DFT results

PBE predicts that L10 NiCu in P4/mmm (-2.4% biaxial strain in the (001) plane) has a min. optical phonon freq. at Γ (imag. as negative) of 181.2 cm⁻¹. MACE-MPA-0+D3(BJ) (machine-learned potential) predicts that trigonal LaLuO3 in No. 156 has a min. optical phonon freq. at Γ (imag. as negative) of 85.69 cm⁻¹. PET-OMat-S (machine-learned potential) gives tetragonal Mn2RhPd in No. 123 (remark: not the ground state) a min. optical phonon freq. at Γ (imag. as negative) of 130.9 cm⁻¹. MACE-MPA-0 (machine-learned potential) predicts that rhombohedral Zn2TiSiO6 in No. 146 has a min. optical phonon freq. at Γ (imag. as negative) of 107.2 cm⁻¹. PBE predicts that Ti4Si3Ge in P2/m has a min. optical phonon freq. at Γ (imag. as negative) of 85.98 cm⁻¹. MACE-MPA-0 (machine-learned potential) gives trigonal Cd4S2SeTe in No. 156 a min. optical phonon freq. at Γ (imag. as negative) of 26.80 cm⁻¹. PET-OMat-S (machine-learned potential) predicts that CuCd in Pm-3m (+1.5% biaxial strain in the (001) plane, other dimensions held) has a min. optical phonon freq. at Γ (imag. as negative) of 141.9 cm⁻¹. MACE-MPA-0 (machine-learned potential) predicts that orthorhombic TiWAl2Ru2 in No. 44 has a min. optical phonon freq. at Γ (imag. as negative) of -90.25 cm⁻¹. PET-MAD-S 1.6 (machine-learned potential) gives hexagonal W2MoN3 in No. 187 a min. optical phonon freq. at Γ (imag. as negative) of 66.13 cm⁻¹. PBEsol gives SiGe in Pmma (+5.4% shear strain between [010] and [100]) a min. optical phonon freq. at Γ (imag. as negative) of 92.62 cm⁻¹. PBE predicts that a two-dimensional (2D) nanosheet of BiSbS3 has a min. optical phonon freq. at Γ (imag. as negative) of 44.41 cm⁻¹. PBEsol predicts that tetragonal PbSnO3 in No. 99 (lattice fixed to that of PbTiO3) has a min. optical phonon freq. at Γ (imag. as negative) of 47.24 cm⁻¹.